DFT results

Q: What does DFT-PBE give for a (100)-oriented surface of tetragonal TiCd intermetallic (P4/nmm, #129) (8.6 Å thick film)?
A: The D(E) averaged from about 0.2 eV below to about 0.2 eV above EF is 1.062 states/eV per atom.

Task: estimate the DFT-PBEsol result for a (010)-oriented surface of triclinic MgAl4 intermetallic (P-1, #2) (14.1 Å thick film).
Answer: E_surf 1.0 J/m²

Q: What does MACE-MPA-0 (machine-learned potential) give for IrPtGe2 (Pmn21)?
A: The G_Hill is 61.80 GPa, the E_VRH is 164.7 GPa, the Poisson's ratio (Voigt–Reuss–Hill average) is 0.333, the polycrystalline longitudinal sound velocity is 4.262 km s⁻¹, the shear sound speed (polycrystalline) is 2.134 km s⁻¹ and the elastic Debye temperature θD is 281.1 K.

Task: estimate the r2SCAN+D4 result for a (100)-oriented surface of tetragonal potassium silver telluride (KAgTe) (P4/nmm, #129) (7.1 Å thick film).
Answer: IP 3.8 eV

Q: What does optB88-vdW give for the V_O^0 defect (3-fold site) in tetragonal hafnium titanium oxide (Hf3TiO8) (I-42m, #121) (24 atoms per supercell, pure elements as reference)?
A: The E_f is 6.5 eV.

Q: What does DFT-PBE give for a (001)-oriented surface of tetragonal yttrium indium nitride (YInN2) (I41/amd, #141) (4.7 Å thick film)?
A: The E_surf is 0.9 J/m².

Task: estimate the HSE06@PBE result for a sheet of Sn3Se5S (R3) (1 layer) (remark: doubtful).
Answer: IP 6.6 eV

Task: estimate the DFT-PBE result for tetragonal Mn4CoNiCu2Sb4 (I-42m, #121).
Answer: D(E) averaged from about 0.4 eV below to about 0.4 eV above EF 0.317 states/eV per atom, DOS spin polarization near EF 37.04 % and largest local magnetic moment (spin contribution) 3.647 μ_B